PBE predicts that HfGe2SiO8 (space group Pm) has a volume of 10.1 Å³/atom.
LDA predicts that the (110) surface of Li3Cd (space group Fm-3m) (9.3 Å film) has a density of states within about 0.2 eV of the Fermi level of 0.559 states/eV per atom.
r2SCAN gives the neutral iridium vacancy (V_Ir) in a sheet of iridium(IV) oxide (supercell of 36 atoms) a work function of 6.81 eV.
PBEsol gives InCdSc6 (space group P-6m2) (remark: doubtful) a density of states within about 0.4 eV of the Fermi level of 1.350 states/eV per atom.